Calculated properties

## ordered Mg₁.₅Cd₀.₅Hf₂Pt₃ [#6]
HSE results
calculated energy band gap: 0.0 eV

## Ag3 Ti2 [#139], pressurized to 10 GPa
HSE results
calculated energy band gap: 0.0 eV